r2SCAN run on the fcc Rh(111) / fcc Al(111) junction, listed from the bottom up, strained by up to 2.6%, close-packed rows parallel (remark: this method missed its lab check; an idealized interface; it has moments that may be an artifact) finished: work of adhesion (between the lower Rh and the upper Al) = 5.13 J/m²
RPBE+D4 run on coincidence interface of C54 TiSi2(001) with two sheets of graphene, matched at 1:4 surface cells, rotated by 0.1°, graphene strained by -2.8% and -3.4%, with a the shortest axis and c the longest (remark: the same calculation in r2SCAN missed its lab check; an idealized interface; the partner is strained, as a thick film wouldn't be; a lower structure may exist) finished: work of adhesion = 0.33 J/m², work of separation (each face keeping its interfacial atoms) = 0.52 J/m²